DFT results

wurtzite-type AlN(0001) capacitor with O-terminated RuO2(100) electrodes at zero bias, 8 cation planes thick, rutile RuO2 strained to fit the film, single domain, at the interface that the polarization points toward
functional: r2SCAN+rVV10
remark: not checked against measurements; an electrode reconstructed; an interface reacted
interfacial Al–O contact density (Al in the film, O in the electrode): 12.0 per nm²
shortest contact distance between film Al and electrode O atoms: 1.74 angstrom
⟨d⟩ of Al(film)–O(electrode) contacts: 1.85 angstrom
interfacial N–Ru contact density (N in the film, Ru in the electrode): 2.4 per nm²
shortest contact distance between film N and electrode Ru atoms: 2.03 angstrom
⟨d⟩ of N(film)–Ru(electrode) contacts: 2.04 angstrom

SrNbO3(001)/wz-Al0.67Sc0.33N(0001)/SrNbO3(001) heterostructure in short circuit with NbO2 electrode termination at both interfaces, 8 cation planes thick, ordered alloy with zigzag chains of the rarer cation, cubic perovskite SrNbO3 strained to fit the film, abrupt single-domain model, polarity named as it started, at the interface that the polarization points toward
functional: r2SCAN+rVV10
remark: not checked against measurements; the film didn't stay uniform, so its phase and any polarization are only the starting ones
interfacial Al–O contact density (Al in the film, O in the electrode): 4.8 per nm²
shortest contact distance between film Al and electrode O atoms: 1.86 angstrom
⟨d⟩ of Al(film)–O(electrode) contacts: 1.88 angstrom
interfacial Sc–O contact density (Sc in the film, O in the electrode): 4.8 per nm²
shortest contact distance between film Sc and electrode O atoms: 2.19 angstrom
⟨d⟩ of Sc(film)–O(electrode) contacts: 2.27 angstrom

shorted SrRuO3(001)/BaTiO3(001)/SrRuO3(001) MFM stack (tetragonal P4mm ferroelectric, SrO electrode termination), 17 cation planes thick, ending in TiO2, cubic perovskite SrRuO3 strained to fit the film, abrupt single-domain model, with Al in place of all the outermost cations at its top interface, polarized toward the top interface, reached by spontaneous reversal from the opposite polarity, at the interface that the polarization points toward
functional: r2SCAN+rVV10
remark: not checked against measurements
interfacial Al–O contact density (Al in the film, O in the electrode): 6.4 per nm²
shortest contact distance between film Al and electrode O atoms: 1.91 angstrom
⟨d⟩ of Al(film)–O(electrode) contacts: 1.91 angstrom
interfacial O–Sr contact density (O in the film, Sr in the electrode): 25.4 per nm²
shortest contact distance between film O and electrode Sr atoms: 2.58 angstrom
⟨d⟩ of O(film)–Sr(electrode) contacts: 2.58 angstrom